Computed values

r²SCAN predicts that K2NaInI4 (P2/m) (-0.75% uniaxial strain along [010]) has a lowest zone-centre optic mode frequency (negative when imaginary) of 28.31 cm^-1, an ε_∞ (isotropic average) of 3.477 and a n_avg (long-wavelength limit, mean over directions) of 1.865. r²SCAN gives PtTe₃ (platinum telluride) (P4/mmm) a cell volume per atom of 26 A^3/atom. GGA-PBEsol predicts that Mg₃Zn₃HfO₈ (magnesium zinc hafnium oxide) (C2/m) has a Debye temperature (elastic) of 521.1 K. GGA-PBEsol gives Cd₄Zn₃Se₇ (cadmium zinc selenide) (R3m) a bulk modulus K of 56 GPa. HSE03 predicts that B1 In4 Sb5 (Imm2) (biaxially strained by -0.5% in the (001) plane) has a calculated bandgap of 0.0 eV. GGA-PBEsol predicts that As2 In7 P5 (R3m) (remark: without LO-TO splitting) has a highest phonon wavenumber at q = 0 (without LO–TO splitting) of 325 cm^-1. r²SCAN predicts that Na₂TiSe₃ (sodium titanium selenide) (Imm2) has an electron effective mass of 2.05 mₑ. GGA-PBEsol gives the Mg-Sc-Pt compound Mg₂Sc₂Pt₃ (R3̄m) a cell volume per atom of 18 A^3/atom.